Calculated properties

DFT (r2SCAN) predicts that Li2CrTiSe4 in No. 10 has a resistivity × MFP, worst axis of 512 ×10⁻¹⁶ Ω m² and a degree of transport spin polarisation of 100 %. r²SCAN+rVV10 predicts that SrLa4As5 in No. 71 has a resistivity × MFP, worst axis of 43.0 ×10⁻¹⁶ Ω m². DFT (r2SCAN) gives Sc4GePSe2 in No. 10 a resistivity × MFP, worst axis of 25.5 ×10⁻¹⁶ Ω m². DFT (r2SCAN) gives Sr2Ni3PdAs4 in No. 115 a resistivity × MFP, worst axis of 29.0 ×10⁻¹⁶ Ω m². DFT (r2SCAN) gives Y3Ni6Zn5 in No. 71 a resistivity × MFP, worst axis of 19.0 ×10⁻¹⁶ Ω m². DFT (r2SCAN) gives Fe2B3 in No. 194 a resistivity × MFP, worst axis of 24.9 ×10⁻¹⁶ Ω m². DFT (r2SCAN) gives YAu2Ga2 in No. 139 a resistivity × MFP, worst axis of 16.7 ×10⁻¹⁶ Ω m². DFT (r2SCAN) gives LaNiZnAl in No. 160 a resistivity × MFP, worst axis of 17.7 ×10⁻¹⁶ Ω m².